ErZnF5 (Immm) was studied in PBEsol, where its cell volume per atom equals 11.4 Å3/atom. Within HSE06, NaSc(CO3)2 (#148) is found to have a cell volume per atom of 11.3 Å3/atom.